Computed values

formula	system	theory	remark	result
amorphous 2:1:2 indium-gallium-zinc oxide	O atom (bonded to 1 In, 1 Ga and 1 Zn at 1.83 to 2.08 Å), quenched, defect-free, sample ID 1	LAK on r²SCAN geometries	such values missed their lab check; a learned potential made the glass	¹⁷O quadrupole coupling C_Q (eQV_zz/h) 4.94 MHz
amorphous InGaZnO4 with a low mass density of 5.24 g cm⁻³	O atom (bonded to 3 In at 2.15 to 2.17 Å), quenched, defect-free, sample ID 7	r²SCAN	such values missed their lab check; a learned potential made the glass	¹⁷O quadrupole coupling C_Q (eQV_zz/h) 4.98 MHz; quadrupolar asymmetry parameter η_Q 0.25